* zinc-blende GaSb [F-43m], Si on Sb's site, charge -1: DFT-PBEsol (remark: the host's gap nearly or wholly closes in this functional) stretching force constant between Si and Ga (the 4 nearest Ga) 6.2 eV/Å²